Calculated properties

With DFT (r2SCAN), we obtain for KIrO2 in R-3m a formation enthalpy of -1.1 eV/atom.
Calculations on rhombohedral lanthanum gallate with DFT (r2SCAN) yield a formation enthalpy of -3.0 eV/atom.
Calculations on tetragonal Nb4WBe2Si in I4/mcm, No. 140 with DFT (r2SCAN) yield a formation enthalpy of -0.4 eV/atom.
Calculations on hexagonal HgAs2 in P6_3/mmc, No. 194 with optB86b-vdW yield a formation enthalpy of 0.0 eV/atom.
Calculations on triclinic CuCl3 in P-1, No. 2 with r2SCAN+U+rVV10 yield a formation enthalpy of -0.4 eV/atom.
Calculations on tetragonal La3Mg2 in I4/mmm, No. 139 with DFT (r2SCAN) yield a formation enthalpy of -0.1 eV/atom.
With r2SCAN+U, we obtain for monoclinic ferric oxide in C2/c, No. 15 a formation enthalpy of -1.7 eV/atom. As measured, Fe2O3 (trigonal, R-3c) has a formation enthalpy of -822.2 kJ/mol (293 K).
With DFT (r2SCAN), we obtain for FeZrTe in F-43m a formation enthalpy of -0.4 eV/atom.